Computed values

crystal; space group; functional; result
Cs₃SnCl₆ (cesium tin chloride); P2₁/c, monoclinic; r²SCAN+rVV10; "Sn–Cl nearest-neighbor distance 2.61 Å; Cs–Cl nearest-neighbor distance 3.30 Å"
γ-pearl ash; -; r2SCAN; "C–O nearest-neighbor distance 1.29 Å; K–O nearest-neighbor distance 2.62 Å"
Ag₃ThBr₂Cl₆; C2/m, monoclinic; r²SCAN+rVV10; "Ag–Br nearest-neighbor distance 2.64 Å; Th–Cl nearest-neighbor distance 2.69 Å"
B2 sodium hydride; -; r2SCAN; Na–H nearest-neighbor distance 2.54 Å
CuMoO₄ (copper(II) molybdate); P2/c, monoclinic; r²SCAN+U; "Mo–O nearest-neighbor distance 1.79 Å; Cu–O nearest-neighbor distance 1.92 Å"
FeNi2Au; I4/mmm; r2SCAN; "Fe–Ni nearest-neighbor distance 2.59 Å; Ni–Au nearest-neighbor distance 2.59 Å"
Co₅(HPO₄)₂(PO₄)₂·4H₂O; C2/c, monoclinic; r²SCAN+U; "H–O nearest-neighbor distance 0.98 Å; P–O nearest-neighbor distance 1.52 Å; Co–O nearest-neighbor distance 2.03 Å"
Rb6RaI8; Fm-3m; r²SCAN+rVV10; "Ra–I nearest-neighbor distance 3.52 Å; Rb–I nearest-neighbor distance 3.66 Å"
MnWO₄ (manganese(II) tungstate); P2/c, monoclinic; r²SCAN+U; "W–O nearest-neighbor distance 1.79 Å; Mn–O nearest-neighbor distance 2.11 Å"
RbNaZn₂P₂ (rubidium sodium zinc phosphide); P3̄m1, trigonal; r2SCAN; "Zn–P nearest-neighbor distance 2.34 Å; Na–Zn nearest-neighbor distance 3.13 Å; Rb–P nearest-neighbor distance 3.57 Å"
Sr2Cu4Zn5; C2/m; r2SCAN; "nearest-neighbour Cu–Cu distance 2.38 Å; Cu–Zn nearest-neighbor distance 2.45 Å; Sr–Cu nearest-neighbor distance 3.10 Å"
Li2Mn3SbO8; P-1; r²SCAN+U; "Li–O nearest-neighbor distance 1.91 Å; Mn–O nearest-neighbor distance 1.91 Å; Sb–O nearest-neighbor distance 1.94 Å"